NaBH<sub>3</sub> [No. 2], (100) facet, 14.3 Å film by r²SCAN+D3(BJ) (remark: doubtful: a missing or small moment may come from starting with too little spin, or none) → workfunction 4.1 eV
YbAl<sub>2</sub>Ge<sub>2</sub> [No. 164], (0001) facet, 20.2 Å film by r2SCAN (remark: doubtful) → near-Fermi-level density of states (DOS, window half-width ≈ 0.2 eV) 1.639 states/eV per atom
Hf<sub>2</sub>ZrN [No. 52], (110) facet, 9.4 Å film by r²SCAN+SOC → calculated bandgap 0.0 eV
Se [Pm-3m] by r2SCAN → near-Fermi-level density of states (DOS, window half-width ≈ 0.4 eV) 0.496 states/eV per atom